Computed values

HSE06-D3//r2SCAN+rVV10 gives Ti(OMe)4 adsorbed on α-cristobalite SiO2(101) with 2.4 OSiMe3 and 2.4 OH per nm² (molecularly adsorbed at 0.61 per nm²) (remark: not checked against measurements; one of several forms of this termination; counts from the monomer, though the vapour can be largely dimers) an adsorption energy E_ads (negative = exothermic) of -0.95 eV.

HSE predicts that near-interface oxygen vacancy in a-HfO2/a-InGaZn4O7 (0.9 Å into the amorphous InGaZn4O7 from interface 2, total charge +2, reaction: H in the O vacancy + H on a nearby anion → the vacancy + H2) (remark: one path at one site in one model; the H2 is bound to the site; an end point may not be fully relaxed; the end is hardly a minimum; the path dips below its start; not checked against measurements) has a total-energy change from initial to final state of 2.26 eV.

r²SCAN predicts that an O atom (neighbours Ga at 1.81 Å (which has 4 O), Ga at 1.84 Å (4 O), Ga at 2.12 Å (5 O); H at 2.09 Å; 2.09 Å from the defect) at interstitial H (charge 0; as H on metal; nearest metals Ga at 2.0 Å, Ga at 2.1 Å, Ga at 2.3 Å, Ga at 2.5 Å and Ga at 3.0 Å) in a-GaZnO (Ga:Zn = 5:1) (remark: a learned potential made the glass; this form is never the stable one in HSE06) has an integrated s spin density within the atom's PAW sphere of 0.006 electrons and an atomic p spin population (PAW sphere) of 0.128 electrons.

PBEsol ΔSCF on r2SCAN+rVV10 geometries gives a Si atom (bonded to N and 3 C) of intact adsorbed SiMe3(NMe2) on clean RuAl(110) (adsorbed at a surface density of 1.00 × 10¹⁴ per cm²) (remark: its lab check passed, but had no case like this; the hole is probably overscreened in this small cell) a Si 2p3/2 core-level binding energy relative to EF (calibrated against one experimental peak) of 101.07 eV.